Computed values

N12 run on Hg4Zn4SeSTe6 (space group P1) finished: enthalpy of mixing ΔH_mix from the Cm end members Hg2Zn2STe3 and Hg2Zn2SeTe3 = 0.057 meV/atom